Calculated properties

| crystal | space group | system | functional | remark | result |
|---|---|---|---|---|---|
| diamond-cubic Ge | Fd-3m | Al-N pair (Al(Ge)–N(Ge)), total magnetic moment 1 μB for q = -1 and 0 μB for q = -2 | HISS + one-dimensional multiphonon theory with HSE06 coupling | one charge is never the lowest (negative U); from an extrapolated curve; other routes probably dominate; such values missed their lab check badly, and real capture can be far faster | hole-capture cross section of the -2 charge state at 300 K, direct multiphonon process 2.4e-15 cm² |
| wurtzite AlN | P6_3mc | S-Sc pair (S(N)–Sc(Al)), charge 0, spin 1/2, about Cs symmetry, nucleus: N with 3 Al at 1.83 to 1.85 Å and 1 Sc at 2.14 Å, 2.14 Å from the atom with the most spin | HSE06 | - | ¹⁴N A-tensor eigenvalue of smallest magnitude 1.16 MHz; nitrogen-14 hyperfine interaction tensor eigenvalue with the middle absolute value -2.53 MHz; largest-magnitude principal value of the ¹⁴N hyperfine tensor -2.55 MHz; part of the ¹⁴N hyperfine constant a_iso due to core-electron spin polarization -0.56 MHz |
| the aqueous cleavage of the V-O bond of VO(OH)2-OVO(OH)2 (a cluster model of V2O5) by HF | - | 3 further explicit waters, etchant at 1 mol/L, a path on which the metal first binds the new group | LC-ωPBE-D3(BJ)/SMD//B3LYP-D4 | this method missed its lab check; the change with temperature is unreliable; the metal has fewer neighbors than in many solids, so may react far more easily than its film; the metal may hold too few waters; ωB97M-V's barriers on metals are below measured ones; forms with a further bridge, which can be much lower, were left out | log10 of the reaction rate per bond in 1/s from the Eyring equation at 80 °C with 1 M etchant 4.8 |
| luzonite Ga3AlAs4 | P-43m | F on As's site, an ordered alloy | DD-RSH-CAM | - | highest stable defect charge state 2 e; lowest stable charge state -2 e |
| 4H-SiC | - | Cl-H pair (Cl(C)–H(i)), at the k site of C, total magnetic moment 0 μ_B for q = +2 and 1 μ_B for q = +1 | DD-r²SCAN | other motions may carry the capture; the carrier moves to other atoms on the way, and a lower barrier may exist; such barriers missed their lab check, and real ones can be far lower | Marcus activation energy for electron capture by the defect in charge state +2 0.11 eV |
| Hf–N hydrolysis step in wet etching of surface-oxidized hafnium nitride by pure water (HfF3-NH2 cluster) | - | 3 extra explicit H2O, pure water, hydrolysis reaction | DLPNO-CCSD(T)/CBS//B3LYP-D4 plus ωB97M-V/SMD solvation | this method missed its lab check; the change with temperature is unreliable; the metal has fewer neighbors than in many solids, so may react far more easily than its film; the metal may hold too few waters; ωB97M-V's barriers on metals are below measured ones | log₁₀(k_TST/s⁻¹) per bond (pure H₂O, 80 °C) 6.0; log₁₀(k_TST/s⁻¹) per bond (pure H₂O, 160 °C) 7.2 |
| gas-phase reaction Al(CH3CH(CH3)O)(CH3)2 + SiCl(OSiH3)3 → Al(CH3CH(CH3)O)(CH3)Cl + Si(CH3)(OSiH3)3 | - | second reactant: a molecular model of a chloride; surface modeled: silica | transition-state theory with Eckart tunneling on PW6B95-D3(BJ)//ωB97X-D3(BJ) | not checked against measurements; the pair has a much lower bound form, so the molecule may stay on the site instead; another of the model's groups binds in the highest saddle, which may lie too low | log₁₀[k∞(100 °C)/(cm³ molec⁻¹ s⁻¹)] -24.2; log₁₀[k∞(200 °C)/(cm³ molec⁻¹ s⁻¹)] -23.0; log₁₀[k∞(300 °C)/(cm³ molec⁻¹ s⁻¹)] -22.1; log₁₀[k∞(400 °C)/(cm³ molec⁻¹ s⁻¹)] -21.5 |
| amorphous indium zinc oxide with an atomic In:Zn ratio of 1:1 | - | 21 O atoms (those within 4 Å of the defect) at an O vacancy with one H 4.6 Å away (charge -1; as H on metal; the missing O was bonded to 3 In and 1 Zn; the metals nearest to the vacant site are In at 1.7 Å, In at 2.3 Å, In at 2.5 Å, In at 2.5 Å and Zn at 3.5 Å) | r²SCAN | not checked against measurements; a learned potential made the glass; it may ionize in a larger cell; metals trap two of the electrons, and in HSE06 such forms are almost never as stable as charge +1; without the cell's charged background, about 0.2 eV higher per unit of positive charge | average initial-state O 1s core-level binding energy shift relative to the same atoms in the defect-free structure -0.12 eV |
| O diffusion along the Σ13 (510)[001] symmetric tilt grain boundary in fcc Cu | - | - | PBEsol | the same calculation in r2SCAN missed its lab check | E(substitutional O) − E(most stable O state there) 0.25 eV; interstitial oxygen energy relative to the most stable oxygen state there 0.00 eV |
| (001)-oriented polar orthorhombic Hf0.5Zr0.5O2 film (space group Pca2_1) between two short-circuited RuAl(110) electrodes | - | 8 cation planes thick, ordered alloy, CsCl-type RuAl strained to fit the film, abrupt single-domain model, polarization counted from cubic fluorite, with 1 O added for each outermost cation at its top interface, polarized away from the top interface | LDA on r²SCAN+rVV10 geometries | not checked against measurements; an electrode reconstructed; includes any change in the interface's reconstruction | relative formation energy ΔEf (stoichiometric interface as zero, O2 reservoir at 0 K, uncorrected) -3.79 eV per O added |
| quartz (SiO2) | P3_221 | Ir substituting for Si (Ir(Si)), charge -2, spin 1/2, about C1 symmetry, nucleus: Si with 4 O at 1.58 to 1.64 Å, 3.04 Å from the atom with the most spin | DD-PBE0 on HSE06 geometries | - | site spin magnetisation (Voronoi-cell integration) 0.000 electrons |
| zinc-blende GaSb | F-43m | Pt substituting for Ga (Pt(Ga)) | r²SCAN+rVV10 with HSE06 band edges | a further charge may be stable | highest stable defect charge state 0.00 e |
| beta-Si3N4 | - | Hf-vacancy pair (Hf(Si)–V(N)), defect charge +3, at the N position coordinated by 3 silicon atoms at 1.73 Å | r²SCAN | the vacancy's electrons may be shared out unevenly | net Bader charge of one nitrogen atom located 2.3 Å from the centre of the defect -2.07 e; N Bader charge averaged over 2 atoms located 2.4 Å from the center of the defect -2.04 e; N Bader charge averaged over 3 atoms located 2.7 Å from the center of the defect -2.29 e; net Bader charge of one silicon atom located 3.0 Å from the centre of the defect 2.92 e; Bader charge of one Si atom 3.1 Å from the defect center (lower value of the 2 types at that distance) 2.92 e; mean Bader charge on the 2 Si atoms in the higher-valued of 2 groups at 3.1 Å from the defect centre 3.08 e |
| zinc-blende ZnSe | - | Pb substituting for Zn (Pb(Zn)), total magnetic moment 1 μB for q = +1 and 0 μB for q = 0 | HISS | this method missed its lab check | (0/1+) charge transition level above the VBM 1.12 eV; (0/1+) charge transition level below the CBM 1.75 eV |
| the second intermediate in the aqueous cleavage of the Si-O bond of Si(NH2)3-OSiH3 (a cluster model of silicon oxynitride) by H2PO4⁻ | - | 3 further explicit waters, etchant at 1 mol/L, associative path; at this point: adduct | B3LYP-D4/C-PCM | - | Si–O distance to the leaving group 1.651 angstrom |
| one Fe adatom at the triangular-microfaceted B step of the Au(111) surface | - | - | transition-state theory on PBEsol with r²SCAN+rVV10's prefactor | the same calculation in r2SCAN+rVV10 missed its lab check on barriers; only a scale, as the barrier is under 3 kT | terrace hopping rate per path at 100 °C 2.4e+11 s⁻¹; terrace hopping rate per path at 250 °C 4.9e+11 s⁻¹; terrace hopping rate per path at 400 °C 7.2e+11 s⁻¹ |
| InAs | F-43m | under [100] uniaxial compressive stress | PBEsol | not checked against measurements | first-peak true compressive stress of the perfect crystal 4.63 GPa; engineering compressive strain at the ideal compressive strength 20 % |
| bare Ru(0001) | - | band of the symmetric C-H stretch of CH3 bonded to C (2 modes per cell) at the reacting site after the step ZnEt* → Zn* + Et* (earlier: ZnEt2 dissociates at its bond to Et), 1.0 nm² cell | rev-vdW-DF2 | the product may have lower forms | average length of the bonds undergoing the stretching vibration 1.105 angstrom |
| sapphire (Al2O3) | - | Re substituting for Al (Re(Al)), spin-1 center in the +2 charge state, symmetry close to C1 | HSE06 | - | total spin population on the Al atoms 0.04 electrons; total spin population on the O atoms 0.49 electrons; total spin population on the Re atoms 1.46 electrons |
| monoclinic Ga2O3 | - | Pd substituting for Ga (Pd(Ga)), q = +1 defects on Ga(oct) sites at 1E20/cm³, excl. free-carrier scattering, directional avg. | PBEsol (partly with r²SCAN force constants) + T-matrix and Boltzmann transport | the same calculation in r2SCAN missed its lab check on dopants that give free carriers; the defect's scattering is probably a little low | κL (300 K, boundary MFP 20 nm) 5.52 W m-1 K-1; κL (300 K, boundary MFP 100 nm) 8.91 W m-1 K-1; κL (300 K, boundary MFP 1000 nm) 13.4 W m-1 K-1 |
| the Si adatom on Si-terminated C11b MoSi2(112) | - | top atoms shifted to the lowest form found in the cut's own cell | r²SCAN | not checked against measurements; a lower path may exist; may depend on the cell's size; this form of the face wouldn't be stable in equilibrium | effective attempt frequency ν* (Vineyard) for migration along [11-1] 5.1 THz; imaginary frequency at the top of the migration barrier along [11-1], given as a positive number 3.6 THz |
| Si | Fd-3m | Se on Si's site at the perfect screw dislocation, Burgers vector 1/2⟨110⟩, line along ⟨110⟩, core structure: glide set, reconstructed with a double period, one defect per 15.4 Å of line | HSE06 on r²SCAN geometries | the same calculation in r2SCAN missed its lab check; the clean core has a lower form, which was corrected for | dislocation binding energy for a Fermi level 0.22 eV above the valence band maximum, positive if attractive 0.71 eV; dislocation binding energy for a Fermi level 0.95 eV above the valence band maximum, positive if attractive 1.35 eV |
| InGaZnO4 | P2/m | Li-N pair (Li(Zn)–N(O)), cations ordered, O site, first shell of 2 Ga + 2 Zn with mean distance 2.03 Å, m_tot = 2 μB at q = +2 and 1 μB at q = +1, metastable (not lowest-energy) state at q = +2 | HSE06 | one charge is never the lowest (negative U) | (1+/2+) charge transition level above the VBM 0.85 eV; (1+/2+) charge transition level below the CBM 2.16 eV |
| reaction MoH2Cp2* + H* → MoHCp2* + H2* on Mo(110) | - | - | harmonic transition-state theory on rev-vdW-DF2 | this method missed its lab check on barriers; an adsorbate's ring lies on the surface, and has nearly left its metal; the barrier may be far too high, as the path may not begin at the reactant's lowest pose; probably too high; only an estimate, as no saddle converged | 200 °C forward rate constant per site at unit coverages, log10(k/s⁻¹) -15.0; 300 °C forward rate constant per site at unit coverages, log10(k/s⁻¹) -9.5; 400 °C forward rate constant per site at unit coverages, log10(k/s⁻¹) -5.7; log10 kb (s⁻¹ per site, unit coverages) at 300 °C -3.3 |
| lone zirconium atom on a free-standing one-layer 1H-MoSe2 membrane with a small pore of two neighbouring missing Se columns | - | - | HSE06+rVV10 on r²SCAN+rVV10 geometries | not checked against measurements; leaving the opening costs more | through-sheet diffusion barrier from where the atom lands 0.50 eV |
| a-Y2Si2O7 | - | one triplet O2 molecule, guest stationary in the most stable position of one cell, its centre 2.44 Å from the nearest atom of the empty glass, nearest guest–host pair O–Y at 2.51 Å | r²SCAN+rVV10 | a learned potential made the glass; the search can miss sites where the gas takes an electron or reacts | q_Bader(molecule) -0.14 e; on-molecule spin as a fraction of the free-molecule spin (S/S_free) 0.93; bond length of the molecule 1.233 angstrom; maximum host-atom displacement 0.13 angstrom; glass strain energy 0.13 eV |
| the gas-phase abstraction SiH2I2 + CF3 → SiHI2 + CHF3 | - | - | transition-state theory with Eckart tunneling on r²SCAN-D4//ωB97X-D3(BJ) | - | log₁₀[k∞(100 °C)/(cm³ molec⁻¹ s⁻¹)] -13.4; log₁₀[k∞(200 °C)/(cm³ molec⁻¹ s⁻¹)] -13.4; log₁₀[k∞(300 °C)/(cm³ molec⁻¹ s⁻¹)] -13.4; log₁₀[k∞(400 °C)/(cm³ molec⁻¹ s⁻¹)] -13.3 |
| hydrogen interstitial defect in amorphous In-Al-Zn oxide of metal composition In:Al:Zn = 3:1:2 | - | - | r²SCAN | a learned potential made the glass; not checked against measurements; leaves out levels buried in the valence band; some of its traps are shallow in r2SCAN, and may ionise in a larger cell | SD of the filled KS defect eigenvalue over sites, q = -1, OH plus trapped electron pair 0.33 eV |
| non-crystalline In–Ga–Zn oxide with [In]:[Ga]:[Zn] = 1:3:6 | - | H atom (of a hydroxyl; nearest O at 0.993 and 1.68 Å; its O has Zn at 1.96 Å (which has 4 O), In at 2.03 Å (4 O)) at interstitial H (charge +1; as a hydroxyl; nearest metals Zn at 2.5 Å, Ga at 2.7 Å, In at 2.8 Å, Zn at 3.0 Å and Zn at 3.1 Å) | r²SCAN | such values missed their lab check, which had only other elements; a learned potential made the glass | ²H QCC (C_Q) 0.210 MHz; quadrupolar asymmetry parameter ηQ 0.11 |
| a-GeO2 | - | one Ar atom, at one cell's bottleneck, in a ring of 8 Ge and 8 O atoms, centred 2.09 Å from the nearest atom of the undisturbed glass, closest contact Ar to O 2.60 Å | transition-state theory on r²SCAN+rVV10 | not checked against measurements; a learned potential made the glass; uncertain by an order of magnitude or more; a real film may be far more permeable | cell-specific log10 permeability (mol/(m s Pa), dilute gas, T = 25 °C) -30.3; cell-specific log10 permeability (mol/(m s Pa), dilute gas, T = 200 °C) -24.3; cell-specific log10 permeability (mol/(m s Pa), dilute gas, T = 400 °C) -21.3 |
| the reaction BHOC(CF3)(CHC(CF3)(O))* → hfac* + BH* on Rh(100) | - | hfac: hexafluoroacetylacetonate | r²SCAN+rVV10//rev-vdW-DF2 | not checked against measurements | surface reaction energy ΔE, each adsorbate in its own cell -0.37 eV |
| MoP | P-6m2 | vacancy-mediated migration of Sn, substitutional on the Mo site, paired with V_Mo | RPBE on r²SCAN geometries | not checked against measurements; a structure wasn't relaxed in its final electronic state; an upper bound; activation energies built on it missed their lab check | barrier to migration parallel to the (001) plane 3.61 eV; upper bound on the 3D migration barrier 4.21 eV; highest transition-state energy among the impurity hops, referenced to the ground-state impurity–vacancy complex 0.64 eV |